{"compound": "Hf3Ti2SSe9", "space_group": "P3m1", "method": "r2SCAN+rVV10", "remark": "doubtful: the gap is so narrow that the bands may be crossed or inverted", "calculated band gap [eV]": 0.14}
{"compound": "Ba2MgSeO6", "space_group": "Fm-3m", "method": "HSEsol+SOC", "calculated band gap [eV]": 2.81}
{"compound": "MgZnCd₂Se₄", "space_group": "Cm", "method": "r²SCAN", "calculated band gap [eV]": 1.63}
{"compound": "Mo₂SSeTe₂", "space_group": "R3m", "method": "rev-vdW-DF2", "calculated band gap [eV]": 0.48}
{"compound": "In₅P₄Sb", "space_group": "I4̄", "method": "PBEsol", "calculated band gap [eV]": 0.32}
{"compound": "LaCu₄In₂", "space_group": "I4/mmm", "method": "AM05", "calculated band gap [eV]": 0.00}
{"compound": "Al₂NP", "space_group": "R3m", "method": "HSEsol", "calculated band gap [eV]": 0.25}
{"compound": "BiAlF₆", "space_group": "R3̄", "system": "under an applied pressure of 12 GPa", "method": "DD-r2SCANH+SOC", "calculated band gap [eV]": 8.15}
{"compound": "Na₂Bi₂O₂SSe", "space_group": "P4mm", "system": "-0.75% uniaxial deformation along [001]", "method": "r2SCAN+D4", "calculated band gap [eV]": 1.29}
{"compound": "Ba₂SrS₃", "space_group": "P3̄m1", "method": "PBEsol+D3(BJ)", "calculated band gap [eV]": 2.12}
{"compound": "Pt₂B", "space_group": "P6₃/mmc", "method": "AM05", "calculated band gap [eV]": 0.00}
{"compound": "LiRbNa2S2", "space_group": "P4mm", "method": "HSE06", "calculated band gap [eV]": 3.00}
{"compound": "HfSiO₄ (hafnium silicate)", "space_group": "I4₁/amd", "system": "-2% equibiaxial strain in (110)", "method": "r²SCAN", "calculated band gap [eV]": 6.00, "observed": "unstrained HfSiO4 (amorphous): band gap 6.0 eV"}
{"compound": "BaNiSn₃", "space_group": "I4mm", "system": "-1% equibiaxial strain in (001)", "method": "HSE06", "calculated band gap [eV]": 0.00}
{"compound": "MgCd2ZnTe4", "space_group": "Pmm2", "method": "HSE06", "calculated band gap [eV]": 2.05}
{"compound": "Ba4AsBr2Cl3", "space_group": "Imm2", "method": "DD-r2SCANH", "calculated band gap [eV]": 3.34}